DFT results

Task: estimate the r2SCAN result for an In atom (bonded to 5 O at 2.04 to 2.22 Å) in amorphous phase of In-Ga-Zn-O with 10:1:1 cation stoichiometry (defect-free, melt-quenched sample 4) (remark: such values missed their lab check, which had only other elements; a learned potential made the glass; the sign means little, as η is near 1).
Answer: ¹¹⁵In nuclear quadrupole coupling constant (C_Q) 142 MHz and quadrupole asymmetry parameter η 0.99

Q: What does r2SCAN ΔSCF on HSE06 geometries give for an O atom (bonded to 2 Si at 1.65 to 1.66 Å with an angle of 139°; 2.6 Å from the defect's centre; 2.9 Å into the amorphous SiO2 from the Si/SiO2 interface at the channel's upper face) at an O vacancy (charge 0; 2.2 Å into the amorphous SiO2 from the Si/SiO2 interface at the channel's upper face) in a stack of HfO<sub>2</sub>-on-SiO<sub>2</sub> dielectric stack on the (001) surface of silicon (remark: atoms' shifts narrowly missed their lab check; one small model of the interface)?
A: The O 1s core-level shift relative to the same atom in the defect-free structure is -0.38 eV.

Task: estimate the optB88-vdW//rev-vdW-DF2 result for the reaction Al(N(CH3)2)2(acac)* → Al(N(CH3)2)(acac)* + N(CH3)2* on Al-terminated θ-CuAl2(001) (acac: acetylacetonate) (remark: the same calculation in rev-vdW-DF2 missed its lab check).
Answer: transition-state energy relative to the adsorbed reactant 1.12 eV and TS energy vs. gas-phase reactant -1.81 eV

Q: What does r2SCAN+rVV10 give for the reaction Si-O + HF → Si-F + H-O of one molecule with one Si-O bond in densified amorphous SiO2 (at one 1.65 Å bond picked for a low transition state, with the attacked Si bonded to 4 O, and the leaving O to 2 Si at an angle of 123° to the bond) (remark: the glass is a bond-switching model)?
A: The zero-point energy correction to the pre-reaction complex energy (relative to the free gas and the empty glass) is 0.08 eV, the zero-point energy (ZPE) contribution to the transition state energy, referenced to the isolated molecule and the empty glass is 0.01 eV and the ΔZPE of reaction (vs. free molecule + bare glass) is 0.09 eV.

Q: What does RPBE on r2SCAN geometries give for Ru interstitial migration in ZrB<sub>2</sub> (space group P6/mmm) (remark: not checked against measurements)?
A: The activation energy for migration within the (001) plane is 2.41 eV, the migration barrier in all three dimensions is 2.84 eV, the true interstitial energy above the ground-state configuration on a host lattice site is 1.79 eV and the interstitial migration energy E<sub>m</sub> along a path that never takes a substitutional site is 0.62 eV.

Task: estimate the r2SCAN+rVV10 on rescaled PBEsol geometries result for a (553)-oriented surface of CoSi<sub>2</sub> (unreconstructed fluorite lattice, miscut from (111), terraces capped by a whole Si-Co-Si triple layer, second most favourable edge in PBEsol with chemical potentials halfway between their limits, 4-coordinate Si as the most undercoordinated atom, 1 additional Si atom per repeat compared with the bulk and terraces) (remark: not checked against measurements).
Answer: specific surface energy (chemical potentials midway between the pure elements' limits) 2.26 J/m²

Task: estimate the RPBE + defect scattering theory result for Al<sub>Os</sub> in OsAl (space group Pm-3m) (remark: not checked against measurements; spin-orbit coupling would change it).
Answer: Δρ<sub>0</sub>/c in the dilute limit 7.81 μΩ cm per at.%

Task: estimate the r2SCAN on HSE06 geometries result for H<sub>i</sub> in cubic Y<sub>2</sub>O<sub>3</sub> (space group Ia-3) (charge 0, spin 1/2, about C3 symmetry, nucleus: O with 4 Y at 2.26 to 2.32 Å and 1 H at 2.44 Å, 2.44 Å from the atom with the most spin, mean of 3 alike) (remark: this charge is never the stable one).
Answer: oxygen-17 quadrupole coupling constant (QCC) -1.14 MHz and N↑ − N↓ in the atom's Voronoi cell 0.076 electrons